Calculated properties

When C on Al's site in alpha-Al2O3 (R-3c) (charge +3, C1 but nearly C3 symmetry, atom: the defect's C, with 3 O as neighbours) is calculated with r2SCAN meta-GGA, the Einstein frequency along the stiffest axis (all other atoms fixed) is 1233 cm⁻¹, the Einstein-oscillator wavenumber ν̃_E for one atom vibrating along its second-stiffest axis in an otherwise rigid lattice is 1215 cm⁻¹ and the Einstein-oscillator wavenumber ν̃_E for one atom vibrating along its axis of smallest force constant in an otherwise rigid lattice is 734 cm⁻¹.
We ran r2SCAN meta-GGA on a nitrogen-on-silicon antisite in β-N4Si3 (P63/m, hexagonal) (charge -1, C1 symmetry, atom: the defect's N, with 2 N as neighbours) (remark: the defect has a further local mode, which wasn't calculated) and found that its Einstein frequency along the stiffest axis (all other atoms fixed) is 877 cm⁻¹, its Einstein-oscillator wavenumber ν̃_E for one atom vibrating along its second-stiffest axis in an otherwise rigid lattice is 780 cm⁻¹ and its Einstein-oscillator wavenumber ν̃_E for one atom vibrating along its axis of smallest force constant in an otherwise rigid lattice is 467 cm⁻¹.
When the boron interstitial in 4H-CSi (P63mc, hexagonal) (4H polytype, charge +2, C3v symmetry, atom: the defect's B, with 3 C and 3 Si as neighbours) is calculated with RPBE at r2SCAN's lattice, the Einstein frequency along the stiffest axis (all other atoms fixed) is 671 cm⁻¹.
When Mg on Sc's site next to N on O's site in cubic Sc2O3 (Ia-3) (charge +2, C1 symmetry, atom: the defect's Mg, with 5 O and 1 N as neighbours) is calculated with r2SCAN meta-GGA, the Einstein frequency along the stiffest axis (all other atoms fixed) is 429 cm⁻¹, the Einstein-oscillator wavenumber ν̃_E for one atom vibrating along its second-stiffest axis in an otherwise rigid lattice is 359 cm⁻¹ and the Einstein-oscillator wavenumber ν̃_E for one atom vibrating along its axis of smallest force constant in an otherwise rigid lattice is 350 cm⁻¹.
When N on Si's site next to interstitial O in diamond cubic Si (Fd-3m) (charge -1, C1 symmetry, atom: the defect's O, with 2 Si as neighbours) is calculated with r2SCAN meta-GGA, the Einstein frequency along the stiffest axis (all other atoms fixed) is 970 cm⁻¹, the Einstein-oscillator wavenumber ν̃_E for one atom vibrating along its second-stiffest axis in an otherwise rigid lattice is 304 cm⁻¹ and the Einstein-oscillator wavenumber ν̃_E for one atom vibrating along its axis of smallest force constant in an otherwise rigid lattice is 190 cm⁻¹.
When Be on Ga's site next to Zn on Ga's site in β-Ga2O3 (C2/m) (charge -1, at a 4-fold site of Ga and a 6-fold site of Ga, C1 symmetry, atom: the defect's Be, with 4 O as neighbours) is calculated with r2SCAN meta-GGA, the Einstein frequency along the stiffest axis (all other atoms fixed) is 690 cm⁻¹, the Einstein-oscillator wavenumber ν̃_E for one atom vibrating along its second-stiffest axis in an otherwise rigid lattice is 595 cm⁻¹ and the Einstein-oscillator wavenumber ν̃_E for one atom vibrating along its axis of smallest force constant in an otherwise rigid lattice is 462 cm⁻¹.
When a carbon–silicon defect pair (C_i–Si_C) in cubic diamond (C) (charge -2, Cs symmetry, atom: the defect's C, with 3 C as neighbours) is calculated with r2SCAN meta-GGA, the Einstein frequency along the stiffest axis (all other atoms fixed) is 1518 cm⁻¹, the Einstein-oscillator wavenumber ν̃_E for one atom vibrating along its second-stiffest axis in an otherwise rigid lattice is 1352 cm⁻¹ and the Einstein-oscillator wavenumber ν̃_E for one atom vibrating along its axis of smallest force constant in an otherwise rigid lattice is 379 cm⁻¹.
We ran r2SCAN meta-GGA on interstitial Si in alpha-quartz SiO2 (P3221) (charge +2, C1 symmetry, atom: the defect's Si, with 2 O as neighbours) (remark: further local modes may be missing) and found that its Einstein frequency along the stiffest axis (all other atoms fixed) is 572 cm⁻¹, its Einstein-oscillator wavenumber ν̃_E for one atom vibrating along its second-stiffest axis in an otherwise rigid lattice is 328 cm⁻¹ and its Einstein-oscillator wavenumber ν̃_E for one atom vibrating along its axis of smallest force constant in an otherwise rigid lattice is 166 cm⁻¹.
When N on O's site next to Si on Hf's site in monoclinic HfO2 (P21/c) (charge +3, at a 3-fold site of O, C1 symmetry, atom: the defect's Si, with 4 O and 1 N as neighbours) is calculated with r2SCAN meta-GGA, the Einstein frequency along the stiffest axis (all other atoms fixed) is 604 cm⁻¹, the Einstein-oscillator wavenumber ν̃_E for one atom vibrating along its second-stiffest axis in an otherwise rigid lattice is 540 cm⁻¹ and the Einstein-oscillator wavenumber ν̃_E for one atom vibrating along its axis of smallest force constant in an otherwise rigid lattice is 483 cm⁻¹.
We ran r2SCAN meta-GGA on a hydrogen–phosphorus defect pair (H_i–P_N) in wurtzite GaN (P63mc, hexagonal) (charge -1, Cs symmetry, atom: the defect's H, with 3 Ga as neighbours) and found that its Einstein frequency along the stiffest axis (all other atoms fixed) is 1795 cm⁻¹, its Einstein-oscillator wavenumber ν̃_E for one atom vibrating along its second-stiffest axis in an otherwise rigid lattice is 1338 cm⁻¹ and its Einstein-oscillator wavenumber ν̃_E for one atom vibrating along its axis of smallest force constant in an otherwise rigid lattice is 1191 cm⁻¹.
We ran r2SCAN meta-GGA on a hydrogen–silicon defect pair (H_i–Si_Hf) in HfO4Si (I41/amd, tetragonal) (charge -1, C1 symmetry, atom: the defect's Si, with 1 H and 3 O as neighbours) and found that its Einstein frequency along the stiffest axis (all other atoms fixed) is 682 cm⁻¹, its Einstein-oscillator wavenumber ν̃_E for one atom vibrating along its second-stiffest axis in an otherwise rigid lattice is 592 cm⁻¹ and its Einstein-oscillator wavenumber ν̃_E for one atom vibrating along its axis of smallest force constant in an otherwise rigid lattice is 469 cm⁻¹.
We ran r2SCAN meta-GGA on an oxygen–hydrogen defect pair (O_i–H_i) in ordered Hf0.5Zr0.5O2 (Pc, monoclinic) (polar orthorhombic phase, Hf and Zr in alternate (001) planes, charge -1, at a 3-fold site of O, C1 symmetry, atom: the defect's O, with 1 H, 1 Hf, 2 Zr and 4 O as neighbours) (remark: further local modes may be missing) and found that its Einstein frequency along the stiffest axis (all other atoms fixed) is 905 cm⁻¹, its Einstein-oscillator wavenumber ν̃_E for one atom vibrating along its second-stiffest axis in an otherwise rigid lattice is 560 cm⁻¹ and its Einstein-oscillator wavenumber ν̃_E for one atom vibrating along its axis of smallest force constant in an otherwise rigid lattice is 439 cm⁻¹.